Within r2SCAN+rVV10, the 121Sb Mössbauer spectrum of La6PtSb2 in P-62m is found to have a Mössbauer quadrupole coupling of antimony of -0.39 mm/s, an EFG tensor eigenvalue Vzz for Sb of 0.89 ×10²¹ V/m² and an EFG asymmetry (Sb) of 0.15.
The 189Os Mössbauer spectrum of triclinic Ac2CdOsO8 in P-1, No. 2 was studied in r2SCAN, where its Mössbauer quadrupole coupling of osmium equals -7.18 mm/s, its EFG tensor eigenvalue Vzz for Os equals -10.1 ×10²¹ V/m² and its EFG asymmetry (Os) equals 0.77.
The 189Os Mössbauer spectrum of rhombohedral Cs2Pa3OsO12 in R-3m, No. 166 was studied in r2SCAN, where its Mössbauer quadrupole coupling of osmium equals 17.44 mm/s, its EFG tensor eigenvalue Vzz for Os equals 24.5 ×10²¹ V/m² and its EFG asymmetry (Os) equals 0.95.
Within r2SCAN, the 189Os Mössbauer spectrum of trigonal TlFeOsO6 in P312, No. 149 is found to have a Mössbauer quadrupole coupling of osmium of 0.14 mm/s, an EFG tensor eigenvalue Vzz for Os of 0.19 ×10²¹ V/m² and an EFG asymmetry (Os) of 0.00.
Within r2SCAN, the 189Os Mössbauer spectrum of orthorhombic TmOsB2 in Pnma, No. 62 is found to have a Mössbauer quadrupole coupling of osmium of 12.07 mm/s, an EFG tensor eigenvalue Vzz for Os of 16.9 ×10²¹ V/m² and an EFG asymmetry (Os) of 0.69.
The 189Os Mössbauer spectrum of RaFeOsO6 in P312 was studied in r2SCAN, where its Mössbauer quadrupole coupling of osmium equals -36.59 mm/s, its EFG tensor eigenvalue Vzz for Os equals -51.4 ×10²¹ V/m² and its EFG asymmetry (Os) equals 0.00.
Within r2SCAN+rVV10, the 189Os Mössbauer spectrum of Tl2OsBr6 in I4/mmm is found to have a Mössbauer quadrupole coupling of osmium of 23.38 mm/s, an EFG tensor eigenvalue Vzz for Os of 32.8 ×10²¹ V/m² and an EFG asymmetry (Os) of 0.00.
Within r2SCAN, the 189Os Mössbauer spectrum of trigonal RaCaOsO6 in P312, No. 149 is found to have a Mössbauer quadrupole coupling of osmium of -1.78 mm/s, an EFG tensor eigenvalue Vzz for Os of -2.50 ×10²¹ V/m² and an EFG asymmetry (Os) of 0.00.
The 189Os Mössbauer spectrum of monoclinic SrOs2O8 in C2/m, No. 12 was studied in r2SCAN+rVV10, where its Mössbauer quadrupole coupling of osmium equals 7.32 mm/s, its EFG tensor eigenvalue Vzz for Os equals 10.3 ×10²¹ V/m² and its EFG asymmetry (Os) equals 0.10.
Within r2SCAN, the 189Os Mössbauer spectrum of monoclinic Th2OsInPb in P2_1/m, No. 11 is found to have a Mössbauer quadrupole coupling of osmium of -27.42 mm/s, an EFG tensor eigenvalue Vzz for Os of -38.5 ×10²¹ V/m² and an EFG asymmetry (Os) of 0.65.
The 189Os Mössbauer spectrum of orthorhombic La3OsO7 in Cmcm, No. 63 was studied in r2SCAN, where its Mössbauer quadrupole coupling of osmium equals 13.22 mm/s, its EFG tensor eigenvalue Vzz for Os equals 18.6 ×10²¹ V/m² and its EFG asymmetry (Os) equals 0.12.
Within r2SCAN, the 189Os Mössbauer spectrum of monoclinic NaY2OsO6 in P2_1/c, No. 14 is found to have a Mössbauer quadrupole coupling of osmium of -3.90 mm/s, an EFG tensor eigenvalue Vzz for Os of -5.48 ×10²¹ V/m² and an EFG asymmetry (Os) of 0.92.
Within r2SCAN+rVV10, the 189Os Mössbauer spectrum of Cs4OsH6 in Im-3m is found to have a Mössbauer quadrupole coupling of osmium of -12.91 mm/s, an EFG tensor eigenvalue Vzz for Os of -18.1 ×10²¹ V/m² and an EFG asymmetry (Os) of 0.03.
The 189Os Mössbauer spectrum of KOsH2Br8 in P-1 was studied in r2SCAN+rVV10, where its Mössbauer quadrupole coupling of osmium equals 3.96 mm/s, its EFG tensor eigenvalue Vzz for Os equals 5.56 ×10²¹ V/m² and its EFG asymmetry (Os) equals 0.33.
The 189Os Mössbauer spectrum of PbCoOsO6 in P312 was studied in r2SCAN, where its Mössbauer quadrupole coupling of osmium equals -10.16 mm/s, its EFG tensor eigenvalue Vzz for Os equals -14.3 ×10²¹ V/m² and its EFG asymmetry (Os) equals 0.00.
Within r2SCAN, the 189Os Mössbauer spectrum of Eu4Os6O19 in I23 is found to have a Mössbauer quadrupole coupling of osmium of 13.98 mm/s, an EFG tensor eigenvalue Vzz for Os of 19.6 ×10²¹ V/m² and an EFG asymmetry (Os) of 0.46.
The 189Os Mössbauer spectrum of NaAcOsO6 in P312 was studied in r2SCAN, where its Mössbauer quadrupole coupling of osmium equals -0.53 mm/s, its EFG tensor eigenvalue Vzz for Os equals -0.75 ×10²¹ V/m² and its EFG asymmetry (Os) equals 0.00.
The 189Os Mössbauer spectrum of hexagonal Sr3OsN3 in P6_3/m, No. 176 was studied in r2SCAN, where its Mössbauer quadrupole coupling of osmium equals 22.17 mm/s, its EFG tensor eigenvalue Vzz for Os equals 31.1 ×10²¹ V/m² and its EFG asymmetry (Os) equals 0.00.
The 189Os Mössbauer spectrum of orthorhombic Dy3Os in Pnma, No. 62 was studied in r2SCAN, where its Mössbauer quadrupole coupling of osmium equals 10.00 mm/s, its EFG tensor eigenvalue Vzz for Os equals 14.0 ×10²¹ V/m² and its EFG asymmetry (Os) equals 0.08.
The 189Os Mössbauer spectrum of cubic Ra2ScOsO6 in Fm-3m, No. 225 was studied in r2SCAN, where its Mössbauer quadrupole coupling of osmium equals 0.15 mm/s, its EFG tensor eigenvalue Vzz for Os equals 0.21 ×10²¹ V/m² and its EFG asymmetry (Os) equals 0.00.
Within r2SCAN, the 189Os Mössbauer spectrum of trigonal SrGaOsO6 in P312, No. 149 is found to have a Mössbauer quadrupole coupling of osmium of -24.87 mm/s, an EFG tensor eigenvalue Vzz for Os of -34.9 ×10²¹ V/m² and an EFG asymmetry (Os) of 0.19.
The 189Os Mössbauer spectrum of cubic Sm3Os4Ge13 in Pm-3n, No. 223 was studied in r2SCAN, where its Mössbauer quadrupole coupling of osmium equals 3.43 mm/s, its EFG tensor eigenvalue Vzz for Os equals 4.81 ×10²¹ V/m² and its EFG asymmetry (Os) equals 0.00.
The 189Os Mössbauer spectrum of Y4OsCl4 in C2/c was studied in r2SCAN+rVV10, where its Mössbauer quadrupole coupling of osmium equals 10.90 mm/s, its EFG tensor eigenvalue Vzz for Os equals 15.3 ×10²¹ V/m² and its EFG asymmetry (Os) equals 0.13.
The 121Sb Mössbauer spectrum of hexagonal Y6CrSb2 in P-62m, No. 189 was studied in r2SCAN+rVV10, where its Mössbauer quadrupole coupling of antimony equals -0.05 mm/s and its EFG tensor eigenvalue Vzz for Sb equals 0.114 ×10²¹ V/m².
The 189Os Mössbauer spectrum of Li3OsO4 in P2/c was studied in r2SCAN, where its Mössbauer quadrupole coupling of osmium equals 3.40 mm/s, its EFG tensor eigenvalue Vzz for Os equals 4.77 ×10²¹ V/m² and its EFG asymmetry (Os) equals 0.02.
Within r2SCAN, the 189Os Mössbauer spectrum of monoclinic NaGd2OsO6 in P2_1/c, No. 14 is found to have a Mössbauer quadrupole coupling of osmium of 3.30 mm/s, an EFG tensor eigenvalue Vzz for Os of 4.64 ×10²¹ V/m² and an EFG asymmetry (Os) of 0.60.
Within r2SCAN, the 189Os Mössbauer spectrum of tetragonal Rb2BaOs2O7 in I4/mmm, No. 139 is found to have a Mössbauer quadrupole coupling of osmium of -12.67 mm/s, an EFG tensor eigenvalue Vzz for Os of -17.8 ×10²¹ V/m² and an EFG asymmetry (Os) of 0.00.
Within r2SCAN, the 189Os Mössbauer spectrum of ZrOsGe in P-62m is found to have a Mössbauer quadrupole coupling of osmium of 10.12 mm/s, an EFG tensor eigenvalue Vzz for Os of 14.2 ×10²¹ V/m² and an EFG asymmetry (Os) of 0.24.
Within r2SCAN, the 189Os Mössbauer spectrum of monoclinic SrOsO3 in C2/m, No. 12 is found to have a Mössbauer quadrupole coupling of osmium of 48.49 mm/s, an EFG tensor eigenvalue Vzz for Os of 68.1 ×10²¹ V/m² and an EFG asymmetry (Os) of 0.03.
Within r2SCAN, the 189Os Mössbauer spectrum of tetragonal BaOs2P2 in I4/mmm, No. 139 is found to have a Mössbauer quadrupole coupling of osmium of 17.70 mm/s, an EFG tensor eigenvalue Vzz for Os of 24.8 ×10²¹ V/m² and an EFG asymmetry (Os) of 0.00.
The 189Os Mössbauer spectrum of trigonal AcMgOsO6 in P312, No. 149 was studied in r2SCAN, where its Mössbauer quadrupole coupling of osmium equals -21.16 mm/s, its EFG tensor eigenvalue Vzz for Os equals -29.7 ×10²¹ V/m² and its EFG asymmetry (Os) equals 0.00.
Within r2SCAN, the 189Os Mössbauer spectrum of orthorhombic TlCr2OsO8 in Cmmm, No. 65 is found to have a Mössbauer quadrupole coupling of osmium of 16.48 mm/s, an EFG tensor eigenvalue Vzz for Os of 23.1 ×10²¹ V/m² and an EFG asymmetry (Os) of 0.32.